Calculated properties

Q: What does RPBE + defect scattering theory give for Al$_2$Ca (space group Fd$\bar{3}$m, #227) (remark: not checked against measurements)?
A: The off-stoichiometry residual resistivity coefficient per at.% Al excess, for Al atoms occupying Ca sites at low defect concentration is 5.96 uOhm cm.